Simulation summary

Formula & Symmetry & System & Functional & Remark & Result \\
\hline
MnCo & No. 187 & under uniaxial strain of +1.5% in the [0001] direction & PET-MAD-S 1.6 (machine-learned potential) & - & total energy per atom referenced to zero strain 2.896 meV per atom; tension-positive uniaxial stress 6.164 GPa \\
rock-salt stannous selenide & No. 225 & +1.5% (001) biaxial strain & rev-vdW-DF2 & - & total energy per atom referenced to zero strain 5.051 meV per atom; ⟨σ∥⟩ (tension positive) 1.936 GPa \\
h-tungstia & No. 191 & biaxially strained by -3% in the (10-10) plane, cell otherwise fixed & SevenNet-0 (machine-learned potential) & - & total energy per atom referenced to zero strain 43.88 meV per atom; ⟨σ∥⟩ (tension positive) -16.08 GPa \\
3R-tungsten(IV) sulfide & - & biaxially strained by +2% in the (10-10) plane, cell otherwise fixed & rev-vdW-DF2 & - & total energy per atom referenced to zero strain 6.317 meV per atom; ⟨σ∥⟩ (tension positive) 2.812 GPa \\
TiSiC2 & P63mc & +3% uniaxial strain along [0001], other dimensions held & LAK & - & total energy per atom referenced to zero strain 12.13 meV per atom; tension-positive uniaxial stress 10.50 GPa \\
CuAu-I ordered InGaAs2 & P-4m2 & +1.5% biaxial strain in the (001) plane & DFT-PBE & - & total energy per atom referenced to zero strain 2.846 meV per atom; ⟨σ∥⟩ (tension positive) 1.169 GPa \\
Ge5Si3 & R3m & +2.25% uniaxial strain along [0001] & GFN1-xTB (tight binding) & - & total energy per atom referenced to zero strain 4.112 meV per atom; tension-positive uniaxial stress 2.475 GPa \\
TiNbMo2 & No. 44 & biaxially strained by +2.4% in the (001) plane, cell otherwise fixed & PET-OMat-S (machine-learned potential) & - & total energy per atom referenced to zero strain 23.04 meV per atom; ⟨σ∥⟩ (tension positive) 8.797 GPa \\
ordered Mo0.25W0.75S2 & No. 160 & -0.75% (0001) biaxial strain & SevenNet-l3i5+D3(BJ) (machine-learned potential) & - & total energy per atom referenced to zero strain 1.743 meV per atom; ⟨σ∥⟩ (tension positive) -2.187 GPa \\
ordered CdS0.25Se0.5Te0.25 & No. 156 & -2% (0001) biaxial strain & Stillinger-Weber (force field) & - & total energy per atom referenced to zero strain 7.374 meV per atom; ⟨σ∥⟩ (tension positive) -2.163 GPa \\
ordered Ge0.25Si0.75O2 & No. 71 & +1.5% (001) biaxial strain & DFT-PBEsol & - & total energy per atom referenced to zero strain 8.782 meV per atom; ⟨σ∥⟩ (tension positive) 11.16 GPa \\
BaMnPBi & No. 139 & under uniaxial strain of -4.5% in the [001] direction & MACE-MPA-0 (machine-learned potential) & not the ground state & total energy per atom referenced to zero strain 12.35 meV per atom; tension-positive uniaxial stress -3.356 GPa \\